Computed values

PET-OMat-S (machine-learned potential) predicts that CsHgInCl6 in P312 has a formation energy of -1.4 eV/atom.